Compound; Space group; Method; Number of electrons in occupied 5s states per Sn atom; Normalized first moment of the occupied Sn 5s projected density of states about E_F [eV]; Number of electrons in occupied 5p states per Sn atom; Normalized first moment of the occupied Sn 5p projected density of states about E_F [eV]
Ba2Au4Zn3Sn; P-4m2, no. 115; DFT-r2SCAN; 1.7; -7.31; 3.5; -2.76